Within r2SCAN, SrTaO$_3$ [I4/mcm, #140] is found to have an average volume per atom of 13 Å³ per atom. Within r2SCAN+rVV10, K$_3$PO$_2$S$_2$ [Pnma, #62] is found to have an average volume per atom of 22 Å³ per atom.